r²SCAN gives rhombohedral CsMoBr4 in R3m a crystallographic density D_x of 4.22 g/cm^3, a ΔE vs. competing phases of 22 meV/atom and an E_coh of 3.19 eV/atom.
r2SCAN+rVV10 predicts that InOBr in I4/m has a computed band gap E_g of 2.10 eV.
Meep, on r2SCAN with the gap of HSE06 gives orthorhombic YScO3 in Ibca a wire-grid ER (193 nm) of 9.8 dB and a transmittance of the wire-grid polarizer at 193 nm of 36 %.
r2SCAN+rVV10 gives trigonal Hf3TeS5 in P31m a crystallographic density D_x of 6.22 g/cm^3, a ΔE vs. competing phases of 14 meV/atom and an E_coh of 5.87 eV/atom.